r2SCAN meta-GGA run on Sc5Fe4Ga (P4/mmm) finished: mass per unit volume = 4.942 g/cm³, average nearest-neighbor distance ⟨d_NN⟩ = 2.789 Å, lattice parameter along the a axis = 3.300 Å, cell parameter along the c axis = 15.98 Å, mean distance between the iron site and the 8 closest atoms = 2.799 Å